We ran rev-vdW-DF2//r2SCAN+rVV10 on the reaction O-V(C5H5)* + H2O → O-V(OH)* + CpH (co-reactant's ligand exchange; following O-H* + VCp2 → O-V(C5H5)* + CpH; the grafted V is bonded to one O and one OH of the surface) on α-cristobalite SiO2(101) with 4.9 single Si-OH groups per nm² (in-plane supercell area 1.63 nm²) (remark: not checked against measurements) and found that its adsorption energy before reaction, E(adsorbed) − E(separated) is -0.78 eV, its energy change on going from the separated reactants to the separated products is 0.89 eV, its best-site reaction energy including product desorption, from separated reactants to separated products (best of the sites found) is 0.87 eV, its energy of reaction from isolated reactants to adsorbed products, before any product desorbs is -0.30 eV and its desorption energy of the volatile product is 1.18 eV.
We ran r2SCAN+rVV10 on the reaction GeCl4(g) → GeCl3* + Cl* (dissociative adsorption) at two top atoms that face each other across a trough (bare Si and bare Si) on H-covered Si(110) surface, apart from the reacting sites (in-plane supercell area 1.25 nm²) (remark: not checked against measurements) and found that its adsorption energy before reaction, E(adsorbed) − E(separated) is -0.35 eV and its overall reaction energy, from the separated reactants to the product is -2.94 eV.
When the reaction Ti(NMe2)4 → Ti(NMe2)3* + NMe2* (dissociative adsorption) on bare β-Si3N4(0001) (A_cell = 1.50 nm²) is calculated with rev-vdW-DF2//r2SCAN+rVV10 (remark: not checked against measurements), the E(pre-reaction complex) − E(surface) − E(gas-phase reactant) is -5.41 eV and the energy of reaction from the separated reactants to the product, minimized over the sites tried is -5.23 eV.